DFT results

Si4GeC3 (space group P-43m); WC (remark: doubtful: it includes the strain energy of another functional's geometry); mixing energy relative to SiGe and SiC in the F$\bar{4}$3m structure: 393.1 meV per atom
Si$_2$GeC (space group P$\bar{4}$m2); PET-MAD-S 1.6 (machine-learned potential) (remark: doubtful: the cell and its end members may not have kept one structure); mixing energy relative to SiGe and SiC in the F$\bar{4}$3m structure: 436.5 meV per atom